compound & case & functional & remark & average cation charge from Bader analysis in cation layer 1 [e] & average cation charge from Bader analysis in cation layer 2 [e] & average cation charge from Bader analysis in cation layer 3 [e] & average cation charge from Bader analysis in cation layer 4 [e] & average cation charge from Bader analysis in cation layer 5 [e] & average cation charge from Bader analysis in cation layer 6 [e] \\
\hline
short-circuited metal-insulator-metal stack (metal: V(110), insulator: wurtzite AlN(0001)) & 8 cation planes thick, bcc V strained to fit the film, abrupt single-domain model, planes counted from the interface that the polarization points away from & r2SCAN+rVV10 & not checked against measurements & 2.39 & 2.40 & 2.40 & 2.40 & 2.40 & 2.40 \\
a shorted capacitor of polar (Pca21) Hf0.5Zr0.5O2 (111) between Ru(0001) electrodes & 6 cation planes thick, ordered alloy, hcp Ru strained to fit the film, abrupt single-domain model, polarization counted from cubic fluorite, with 1/4 O added for each outermost cation at its top interface, polarized away from the top interface, planes counted from the interface that the polarization points away from & r2SCAN+rVV10 & not checked against measurements & 2.61 & 2.67 & 2.67 & 2.67 & 2.67 & 2.52 \\
shorted metal-ferroelectric-metal structure of Pca2_1 Hf0.5Zr0.5O2(001) with Re(0001) as top and bottom electrodes & 8 cation planes thick, ordered alloy, hcp Re strained to fit the film, abrupt single-domain model, polarization counted from cubic fluorite, planes counted from the interface that the polarization points away from & r2SCAN+rVV10 & not checked against measurements; the electrode is strained by up to 5.5% & 2.45 & 2.66 & 2.67 & 2.67 & 2.67 & 2.67 \\
short-circuited Cr/BaTiO3/Cr heterostructure (tetragonal P4mm film, all layers (001)-oriented) & 17 cation planes thick, ending in TiO2, bcc Cr strained to fit the film, abrupt single-domain model, planes counted from the interface that the polarization points away from & r2SCAN+rVV10 & not checked against measurements & 2.01 & 1.57 & 2.29 & 1.56 & 2.30 & 1.56 \\
short-circuited V/BaTiO3/V heterostructure (tetragonal P4mm film, all layers (001)-oriented) & 16 cation planes thick, ending in TiO2 below and BaO above, bcc V strained to fit the film, abrupt single-domain model, polarized away from the top interface, planes counted from the interface that the polarization points away from & r2SCAN+rVV10 & not checked against measurements; the electrode is strained by up to 5.9% & 1.43 & 2.21 & 1.56 & 2.25 & 1.56 & 2.27 \\
a shorted capacitor of tetragonal (P4mm) PbTiO3 (001) between Ag(001) electrodes & 17 cation planes thick, ending in PbO, fcc Ag strained to fit the film, abrupt single-domain model, planes counted from the interface that the polarization points away from & r2SCAN+rVV10 & not checked against measurements; the electrode is strained by up to 5.0% & 1.37 & 2.32 & 1.44 & 2.31 & 1.44 & 2.31 \\
a shorted capacitor of tetragonal (P4mm) PbTiO3 (001) between SrO-ended SrRuO3(001) electrodes & 13 cation planes thick, ending in TiO2, cubic perovskite SrRuO3 strained to fit the film, abrupt single-domain model, polarity named as it started, planes counted from the interface that the polarization points away from & r2SCAN+rVV10 & not checked against measurements; the film lost most of its polarization as it relaxed & 2.32 & 1.44 & 2.33 & 1.44 & 2.33 & 1.44 \\
a shorted capacitor of polar (Pca21) Hf0.5Zr0.5O2 (001) between Ti-ended TiN(111) electrodes & 8 cation planes thick, ordered alloy, rock-salt TiN strained to fit the film, abrupt single-domain model, polarization counted from cubic fluorite, polarized from bottom to top, with one O vacancy between cation planes 7 and 8 from the bottom, on a site that is threefold in the bulk, one per 79 Å², neutral cell, planes counted from the interface that the polarization points away from & r2SCAN+rVV10 & not checked against measurements; the film became distorted at an interface & 2.19 & 2.67 & 2.67 & 2.67 & 2.67 & 2.64 \\
shorted MIM capacitor with a wurtzite AlN(0001) layer and SrNbO3(001) electrodes (NbO2 termination) & 8 cation planes thick, cubic perovskite SrNbO3 strained to fit the film, abrupt single-domain model, planes counted from the interface that the polarization points away from & r2SCAN+rVV10 & not checked against measurements; the electrode is strained by up to 5.7%; an electrode reconstructed & 2.38 & 2.39 & 2.40 & 2.39 & 2.40 & 2.40 \\
polar o-phase (Pca21) HfO2 (001) layer between two grounded Ni-terminated NiSi2 (001) contacts & 8 cation planes thick, fluorite-type NiSi2 strained to fit the film, abrupt single-domain model, polarization counted from cubic fluorite, planes counted from the interface that the polarization points away from & r2SCAN+rVV10 & not checked against measurements; the electrode is strained by up to 6.7% & 2.60 & 2.66 & 2.65 & 2.66 & 2.66 & 2.66 \\
a shorted capacitor of tetragonal (P4mm) BaTiO3 (001) between RuO2-ended SrRuO3(001) electrodes & 13 cation planes thick, ending in BaO, cubic perovskite SrRuO3 strained to fit the film, abrupt single-domain model, planes counted from the interface that the polarization points away from & r2SCAN+rVV10 & not checked against measurements & 1.57 & 2.30 & 1.56 & 2.31 & 1.56 & 2.31 \\
ferroelectric Pca2_1 Hf0.5Zr0.5O2(001) film sandwiched between Mo-terminated MoN(0001) electrodes under short-circuit conditions & 8 cation planes thick, ordered alloy, NiAs-type MoN strained to fit the film, abrupt single-domain model, polarization counted from cubic fluorite, planes counted from the interface that the polarization points away from & r2SCAN+rVV10 & not checked against measurements; the electrode is strained by up to 8.1% & 2.49 & 2.67 & 2.67 & 2.67 & 2.67 & 2.67 \\